ZnO (zinc monoxide) [No. 186] (hexagonal wurtzite, compressive loading parallel to [0001], cell otherwise free to deform) was studied in r²SCAN, where its separation of the zinc–oxygen neighbours most extended by the load at 8.8% applied compressive strain equals 2.000 angstrom, its separation of the zinc–oxygen neighbours most extended by the load at 10% applied compressive strain equals 2.010 angstrom and its separation of the zinc–oxygen neighbours most extended by the load at 12% applied compressive strain equals 2.041 angstrom.